Q: What does AM05 give for LiTiRuBi [No. 216]?
A: The harmonic mean of the directional hole effective masses is 0.767 m_e.

Task: estimate the r²SCAN result for SnGe3Si6 [No. 160] (remark: doubtful: the gap is so narrow that the bands may be inverted).
Answer: harmonic mean of the directional hole effective masses 0.182 m_e

Q: What does GGA-PBEsol give for LuInB2O6 [R-3]?
A: The harmonic mean of the directional hole effective masses is 1.477 m_e, the isotropic shear modulus μ (Hill approximation) is 69.10 GPa, the Young's modulus (Voigt–Reuss–Hill average) is 181.3 GPa, the stiffness matrix element C11 is 305.2 GPa and the stiffness matrix element C12 is 131.4 GPa.

Q: What does r²SCAN+D3(BJ) give for Ba2BiSbO2Te3 [Cm]?
A: The harmonic mean of the directional hole effective masses is 0.296 m_e.

Q: What does LDA give for Ba2SrCl6 [No. 189]?
A: The harmonic mean of the directional hole effective masses is 1.072 m_e, the isotropic shear modulus μ (Hill approximation) is 21.67 GPa, the Young's modulus (Voigt–Reuss–Hill average) is 56.74 GPa, the stiffness matrix element C11 is 80.58 GPa and the stiffness matrix element C12 is 39.72 GPa.

Task: estimate the rSCAN result for K2HfH6 [No. 189].
Answer: harmonic mean of the directional hole effective masses 2.476 m_e

Task: estimate the GGA-PBEsol result for SrPbCl4 [No. 166] (superlattice with a 1 + 1 repeat).
Answer: harmonic mean of the directional hole effective masses 1.031 m_e, isotropic shear modulus μ (Hill approximation) 13.81 GPa, Young's modulus (Voigt–Reuss–Hill average) 37.23 GPa, νH 0.348, polycrystalline longitudinal sound velocity 3.673 km s⁻¹ and transverse acoustic velocity vT in polycrystalline form 1.775 km s⁻¹

Task: estimate the LDA result for Zn3Se2Te [Imm2].
Answer: harmonic mean of the directional hole effective masses 0.199 m_e, isotropic shear modulus μ (Hill approximation) 29.28 GPa, Young's modulus (Voigt–Reuss–Hill average) 76.44 GPa, νH 0.305 and polycrystalline longitudinal sound velocity 4.270 km s⁻¹